{"formula": "In5Ga3Te8", "sg": "P3m1", "xc": "r2SCAN+D3(BJ)", "ΔHf [eV per atom]": -0.42}
{"formula": "Ni12MgSi3", "sg": "P4/mmm", "xc": "DFT-PBEsol", "atomic volume [Å³ per atom]": 10.7}
{"formula": "FeNiSb", "sg": "P-62m", "xc": "WC", "remark": "not the ground state", "atomic volume [Å³ per atom]": 14.6}
{"formula": "Ba3SrGe2O6", "sg": "P-3m1", "case": "+1% biaxial strain in the (10-10) plane", "xc": "DFT-HSE06", "remark": "doubtful", "average electron effective mass [mₑ]": 0.94}